DFT results

r²SCAN+rVV10 predicts that tetragonal K2ZnSiTe4(110) surface (space group #121) has an ionization energy of 3.25 eV.
r2SCAN meta-GGA predicts that rhombohedral HfMoN2 (space group #166) has an average volume per atom of 10.9 Å^3/atom.